DFT results

## monoclinic SrPbZrSnO$_{6}$ (Pm)
SevenNet-l3i5 (machine-learned potential) results
lowest optical phonon at the zone centre (negative if imaginary): 44.91 cm⁻¹

## hcp Co (P6$_{3}$/mmc), (0001) in-plane biaxial strain of +2.4%
EAM (force field) results
lowest optical phonon at the zone centre (negative if imaginary): 172.6 cm⁻¹

## cubic Li$_{2}$InPb (Fm$\bar{3}$m)
revPBE results
lowest optical phonon at the zone centre (negative if imaginary): 62.70 cm⁻¹

## HgZnSSe (R3m)
Stillinger-Weber (force field) results
lowest optical phonon at the zone centre (negative if imaginary): 74.99 cm⁻¹

## Zr2PtCu (P4/mmm)
PBEsol results
lowest optical phonon at the zone centre (negative if imaginary): 75.23 cm⁻¹

## cubic Ca$_{3}$CSe (Pm$\bar{3}$m), constrained to the Ca$_{3}$CTe lattice
PBEsol results
lowest optical phonon at the zone centre (negative if imaginary): -52.68 cm⁻¹

## ZrSi5N8 (Pm)
PET-MAD-S 1.6 (machine-learned potential) results
lowest optical phonon at the zone centre (negative if imaginary): 74.18 cm⁻¹

## trigonal ordered In$_{0.125}$Ga$_{0.625}$Al$_{0.25}$S (P3m1)
PET-OMAD-S+D3(BJ) (machine-learned potential) results
lowest optical phonon at the zone centre (negative if imaginary): 18.26 cm⁻¹

## Sr2ZrTiO6 (I4/m)
PBEsol results
lowest optical phonon at the zone centre (negative if imaginary): -31.77 cm⁻¹
mean electronic relative permittivity: 5.385
long-wavelength refractive index (mean over directions): 2.321
birefringence (extraordinary less ordinary index): 0.019

## WC-type WN, pressurized to 8 GPa
PBEsol results
lowest optical phonon at the zone centre (negative if imaginary): 490.7 cm⁻¹

## trigonal ordered Mg$_{0.5}$Zn$_{0.5}$Se$_{0.75}$Te$_{0.25}$ (P3m1)
PET-MAD-S 1.6 (machine-learned potential) results
lowest optical phonon at the zone centre (negative if imaginary): 36.20 cm⁻¹

## orthorhombic ordered Hg$_{0.5}$Cd$_{0.5}$Se$_{0.5}$Te$_{0.5}$ (Pmm2)
PBEsol results
lowest optical phonon at the zone centre (negative if imaginary): 24.44 cm⁻¹

## monoclinic LuTaO$_{4}$ (P2$_{1}$/c)
SevenNet-0 (machine-learned potential) results
lowest optical phonon at the zone centre (negative if imaginary): 45.63 cm⁻¹

## trigonal ordered Hg$_{0.25}$Mg$_{0.75}$S$_{0.5}$Se$_{0.5}$ (P3m1)
MACE-MPA-0 (machine-learned potential) results
lowest optical phonon at the zone centre (negative if imaginary): 29.16 cm⁻¹

## NiAuSn8 (C222)
PBEsol results
lowest optical phonon at the zone centre (negative if imaginary): 42.27 cm⁻¹

## beta-MoSi$_{2}$ (P6$_{2}$22), +3.6% biaxial strain parallel to (0001), zero out-of-plane strain
PBEsol results
lowest optical phonon at the zone centre (negative if imaginary): 185.2 cm⁻¹